Calculated properties

Within r²SCAN, a Ga atom (bonded to 4 O; 3.59 Å from the defect) at interstitial H (charge -1; as a hydroxyl; nearest metals Zn at 2.4 Å, Zn at 2.4 Å, Ga at 2.6 Å, In at 2.9 Å and In at 3.5 Å) in low-density non-crystalline InGaZnO4 (mass density 5.24 g/cm³) (remark: such values missed their lab check; a learned potential made the glass; it may ionize in a larger cell; metals trap two of the electrons, and in HSE06 such forms are almost never as stable as charge +1) is found to have a quadrupole interaction constant C_Q of the ⁷¹Ga nucleus of 21.4 MHz and an EFG tensor asymmetry of 0.66.